Computed values

amorphous HfO2 with 6.7 OH/nm², reaction [C4H9S]* + HfCp2Me2 → Me* + [C4H9S]Hf(C5H5)2Me (HfCp2Me2 = bis(cyclopentadienyl)dimethylhafnium) at a full inhibitor layer of butanethiol (bound by BuSH + OH* → C4H9S* + H2O; 3.3 per nm²), less one molecule per cell,, 1.19 nm² surface unit cell, gas-phase pressure of 10 Pa / transition-state theory on HSE06-D3(BJ)//r2SCAN+rVV10 (remark: not checked against measurements; an unconfirmed saddle; one patch of a glass that a learned potential made; with estimated vibrations) / log10(k/s⁻¹) from the adsorbed state at 250 °C: 0.2
amorphous indium-zinc oxide (1:3 In:Zn), O atom (bonded to 3 In; to 4 In without the defect; 2.78 Å from the defect) at an O vacancy holding one H (charge +1; as H on metal; the missing O was bonded to 2 In and 2 Zn; nearest metals Zn at 1.8 Å, Zn at 2.3 Å, In at 2.5 Å, In at 2.6 Å and Zn at 2.8 Å) / r²SCAN (remark: not checked against measurements; a learned potential made the glass; without the cell's charged background, about 0.2 eV higher per unit of positive charge; with the core hole its sign may differ) / O 1s XPS binding energy shift (initial-state approximation) referenced to the mean of all O sites in the defect-free film: 0.21 eV / ΔEB(O 1s, initial state) with respect to the same site in the defect-free cell: 0.19 eV
ferroelectric LiO3Ta, antimony atom occupying a lithium lattice site (SbLi), optimal growth conditions for doping, Sb at 0 eV and Li at -2.64 eV on a chemical-potential scale where the pure elements are 0 / r2SCAN with HSE06 band edges (remark: not checked against measurements) / formation energy (charge +3, Fermi level at VBM): -7.67 eV / formation energy (charge +2, Fermi level at VBM): -4.86 eV
acid dissociation [WF5(OH)] ⇌ [WOF5]⁻ + H⁺ in water / DLPNO-CCSD(T)/CBS//B3LYP-D4 plus ωB97M-V/SMD solvation with no outer waters and a literature proton hydration energy (remark: the same calculation in ωB97M-V/SMD missed its lab check; the method's mean absolute error on like measurements is 4.4 log units) / pK_a at 25 °C: -21.5
bare TiN(100), ordered monolayer of the phosphonic acid C12H27O3P (R-PO(OH)2 → RPO3H* + ½ H2, R = dodecyl), 3.2 molecules per nm², 2 per cell / optB88-vdW on rev-vdW-DF2 geometries (remark: not checked against measurements; noisy by about 0.05 eV) / work function of the unfunctionalized surface: 3.19 eV
otherwise uncovered (11-20) surface of GaN, reaction NH2* → NH* + H* (decomposition of an adsorbed fragment; the group's H moves to a surface N atom that is three or more bonds from its site, and its N atom bonds to a surface Ga atom that is two bonds from its site) at two bonded surface atoms (Ga-NH2 and N-H), 1.14 nm² slab cell / transition-state theory on HSE06-D3(BJ)//r2SCAN+rVV10 (remark: r2SCAN+rVV10 missed its lab check on barriers) / log10(k/s⁻¹) at 700 °C: 3.8 / log10(k/s⁻¹) at 900 °C: 5.3 / log10(k/s⁻¹) at 1100 °C: 6.3
substitutional nitrogen impurity (N_O) in amorphous InGaZnO4, site: O, original bonds: O–Ga 1.84 Å, O–Ga 1.88 Å, O–Zn 2.03 Å / r²SCAN (remark: a learned potential made the glass; not checked against measurements, and a related check on crystals missed; a single hole may be bound too weakly; one site in one model) / effective correlation energy U: 0.18 eV
otherwise H-terminated Si(110), reaction Cl* + H* → HCl(g) (recombinative desorption) at two bonded surface atoms (Si-Cl and Si-H), 1.25 nm² slab cell / RPBE//r2SCAN+rVV10 (remark: not checked against measurements) / reaction energy with products at infinite separation: 2.44 eV / surface reaction energy excluding product desorption: 2.53 eV / desorption energy of the gaseous product: -0.09 eV
reaction MoO2I2(g) + 2 SiH4(g) → Mo(s) + 2 SiO(g) + 4 H2(g) + 2 I(g) / optB88-vdW//rev-vdW-DF2 (remark: this method missed its lab check, putting depositions too far uphill) / ΔE_elec of reaction: 5.52 eV / Gibbs free energy of reaction at 200 °C and 1 bar partial pressure of each gas: 2.57 eV / Gibbs free energy of reaction at 300 °C and 1 bar partial pressure of each gas: 1.99 eV / Gibbs free energy of reaction at 400 °C and 1 bar partial pressure of each gas: 1.40 eV
gas-phase reaction AlH(N(CH3)2)2 → AlH(N(CH3)2)(CH3N) + CH3 / a collision-limit estimate on ωB97M(2)//PBE0-D3(BJ) with Lindemann falloff (remark: not checked against measurements) / log10 of the upper-bound rate coefficient in s⁻¹ (300 °C, 100 Pa N2 buffer gas): -13.9
alpha-quartz O2Si, tin atom occupying a silicon lattice site paired with a phosphorus atom occupying a silicon lattice site (SnSi–PSi), charge +1, atom: Sn with 4 O at 1.90 to 1.98 Å, part of the defect / PBEsol ΔSCF on r2SCAN geometries (remark: such values missed their lab check, which had only other elements) / ΔEB(Sn 3d) relative to Sn_Si (q = 0): 1.20 eV
Bi adatom on a free-standing 1H-MoS2 monolayer with a V_S2 column vacancy (top and bottom S of the same column missing), adsorption geometry, 79-atom sheet under periodic boundary conditions / HSE06+rVV10 on r2SCAN+rVV10 geometries / E_HOMO vs. vacuum level on the side with the atom: -5.93 eV / LUMO energy relative to the vacuum level on the atom's side: -5.19 eV
CuH (P63mc, No. 186) / RPBE//rev-vdW-DF2 (remark: not checked against measurements) / harmonic ΔG of formation from Cu(s) + H2(g) at 200 °C and 1 bar H2: 0.324 eV per atom / harmonic ΔG of formation from Cu(s) + H2(g) at 300 °C and 1 bar H2: 0.351 eV per atom / harmonic ΔG of formation from Cu(s) + H2(g) at 400 °C and 1 bar H2: 0.379 eV per atom
clean (10-10)-oriented AlN surface, C atom (in CH3; bonded to 3 H, and to Al of the surface) of reacted AlMe3 (split into C2H6Al (on Al and N) and CH3 (on Al)), surface coverage 1.08 nm⁻² / r2SCAN+rVV10 (remark: other products may be lower) / shortest C-H bond distance: 1.09 Å / longest C–H bond: 1.10 Å / C(adsorbate)-Al(surface) bond distance: 1.99 Å / height above the topmost non-hydrogen atom of the adsorbate-free surface: 2.0 Å
freestanding (010)-oriented ZrO2 thin film 6 cation layers thick, cut from the ferroelectric orthorhombic Pca2_1 phase, polar axis: c, adsorbed HCl: 1 per face, cell area: 27 Å² / r2SCAN+rVV10 (remark: not checked against measurements; sensitive to the arrangement of H) / abs(E_vac(top face) − E_vac(bottom face)): 0.00 eV / shift in bulk-based ionization potential from the bare-slab value (averaged over both surfaces): 0.63 eV
amorphous In-Ga-Zn oxide (In:Ga:Zn = 2:1:2), O atom (bonded to 1 In and 3 Zn; 3.98 Å from the defect) at interstitial H (charge +1; as a hydroxyl; nearest metals Zn at 2.5 Å, Zn at 2.6 Å, In at 2.8 Å, Zn at 2.9 Å and Zn at 3.0 Å) / HSE06 on r2SCAN geometries (remark: such values missed their lab check; a learned potential made the glass) / C_Q(¹⁷O): -2.98 MHz